Computed values

hybrid DFT (HSE06) gives a Pt_i center in melt-quenched amorphous Ti0.3333O0.6667 (mean value for the sites sampled) (remark: this method missed its lab check; a learned potential made the glass; only 3 of 6 sites gave a value) an ε_vert(+1→0) − E_VBM of 3.80 eV and a vertical charge transition level below the CBM, charge +1 to 0 of 0.44 eV.

hybrid DFT (HSE06) gives a Co_Sn center in Cu2HgSnSeS3 (Cm, monoclinic) (remark: further charges may be stable) a double acceptor level (−/2−) above Ev of 0.17 eV and a double acceptor level (−/2−) below Ec of 0.45 eV.

DFT (r2SCAN) predicts that Y-type hexaferrite BaZnFe6O11 has a Curie–Weiss temperature of -942 K.

DFT (r2SCAN) predicts that ScIrAl2 (Cmcm, orthorhombic) has a magnitude of the Ir quadrupole coupling constant of 153 MHz and a highest pure quadrupole resonance frequency of iridium of 76.4 MHz.

r²SCAN with HSE06 band edges gives Mn on Ca's site in BaCaO2 (Pnma) (in the growth that favours it most) a defect formation energy ΔHD,q (q = 0, EF = EV) of 0.21 eV.

r²SCAN+rVV10 with HSE06 band edges gives monoclinic Bi2O3(10-1) on an orthorhombic SrBi2Ta2O9(100) substrate a conduction band step from the substrate to the film of 0.43 eV.

r²SCAN+rVV10 gives Rb2CaHg2Se4 (C2/m) an electric field gradient (EFG) Vzz at mercury nuclei of 19.2 ×10²¹ V/m², an EFG asymmetry (Hg) of 0.91, a magnitude of the Hg quadrupole coupling constant of 180 MHz and a highest pure quadrupole resonance frequency of mercury of 102 MHz.

DFT (r2SCAN) predicts that the 197Au Mössbauer spectrum of Ni5AuAl4 (P4/mmm, tetragonal) has an Au Mössbauer ΔEQ of 0.07 mm/s.

r²SCAN+U shifted to the HSE06 gap gives Y2V2O7 (P-1, triclinic) a direct contribution to the absorption coefficient at 589 nm of 12 per μm.

HSE06+SOC predicts that AuSb2S2 (P21/m, monoclinic) has an undoped σ/τ along the second-best conducting axis at 300 K of 67 ×10¹⁸ per Ω m s.

r²SCAN with HSE06 band edges predicts that a v_V center in beta-magnesium pyrovanadate (Wyckoff 2i, x = 0.46, y = 0.15, z = 0.36, growth conditions giving the defect its lowest formation energy) has a defect formation energy ΔHD,q (q = 0, EF = EV) of 5.34 eV, a defect formation energy ΔHD,q (q = -1, EF = EV) of 7.66 eV and a defect formation energy ΔHD,q (q = -2, EF = EV) of 10.69 eV.

DFT (r2SCAN) predicts that Mg3Si9B36C (R3m, rhombohedral) (at a temperature of 300 K) has a lattice heat conductivity of 2.3 W/mK, an isotopically pure lattice thermal conductivity of 2.5 W/mK, a lattice thermal conductivity at a crystallite size of 100 nm of 2.2 W/mK, a lattice component of thermal diffusivity of 1.0 mm²/s and a mode-heat-capacity-weighted average anharmonic linewidth as a percentage of frequency of 4.2.

r²SCAN shifted to the HSE06 gap gives AgTeO4 (Cccm) a direct contribution to the absorption coefficient at 589 nm of 70 per μm.

DFT (r2SCAN) gives VPtB (Cmcm, orthorhombic) an electric field gradient (EFG) Vzz at boron nuclei of -0.28 ×10²¹ V/m², an EFG asymmetry (B) of 0.87, a magnitude of the B quadrupole coupling constant of 0.276 MHz and a highest pure quadrupole resonance frequency of boron of 0.155 MHz.

DFT (r2SCAN) gives the 193Ir Mössbauer spectrum of ScIr2Ga3 (Cmcm) an Ir Mössbauer ΔEQ of -2.71 mm/s, an electric field gradient (EFG) Vzz at iridium nuclei of -16.7 ×10²¹ V/m² and an EFG asymmetry (Ir) of 0.57.

r²SCAN+SOC gives Mn2Ga5 (P4/mbm, tetragonal) a Mn orbital moment for magnetization along the c axis of 0.017 μB and a Mn orbital moment for magnetization along the a axis of 0.017 μB.

DFT (r2SCAN) gives the 193Ir Mössbauer spectrum of Mg8IrAu2 (C2/m, monoclinic) an Ir Mössbauer ΔEQ of -1.16 mm/s, an electric field gradient (EFG) Vzz at iridium nuclei of -7.41 ×10²¹ V/m² and an EFG asymmetry (Ir) of 0.33.

DFT (r2SCAN) predicts that Sc5IrPt2 (Pbam, orthorhombic) has an electric field gradient (EFG) Vzz at iridium nuclei of -40.2 ×10²¹ V/m², an EFG asymmetry (Ir) of 0.41, a magnitude of the Ir quadrupole coupling constant of 792 MHz, a highest pure quadrupole resonance frequency of iridium of 407 MHz, an electric field gradient (EFG) Vzz at platinum nuclei of -26.7 ×10²¹ V/m² and an EFG asymmetry (Pt) of 0.95.

r²SCAN+rVV10 shifted to the HSE06 gap predicts that barium zirconium sulfide (P63/mmc, hexagonal) has a direct contribution to the absorption coefficient at 589 nm of 15 per μm.

DFT (r2SCAN) predicts that Ce2Ir3Be (R-3m) has an electric field gradient (EFG) Vzz at iridium nuclei of 41.9 ×10²¹ V/m², an EFG asymmetry (Ir) of 0.43, a magnitude of the Ir quadrupole coupling constant of 826 MHz and a highest pure quadrupole resonance frequency of iridium of 426 MHz.

DFT (r2SCAN) gives the 197Au Mössbauer spectrum of Y4AuZn2Al (R-3m, rhombohedral) an Au Mössbauer ΔEQ of 0.84 mm/s, an electric field gradient (EFG) Vzz at gold nuclei of 7.96 ×10²¹ V/m² and an EFG asymmetry (Au) of 0.00.

HSE06+SOC gives 2H-tungsten diselenide an intrinsic σ/τ at 600 K of 1.3e-05 ×10¹⁸ per Ω m s.

DFT (r2SCAN) predicts that α-Pb3V2O8 (C2) has a r.m.s. amplitude of vibration of oxygen parallel to the a axis at 298 K of 0.129 Å, an rms vibrational amplitude of O in the b direction at 298 K of 0.130 Å and a root-mean-square displacement of oxygen along the c axis at 298 K of 0.127 Å.

hybrid DFT (HSE06) gives a Ga_N center in zinc-blende gallium nitride (F-43m, cubic) (remark: further charges may be stable) a transition level (4+/2+) above Ev of 1.10 eV and a transition level (4+/2+) below Ec of 1.91 eV.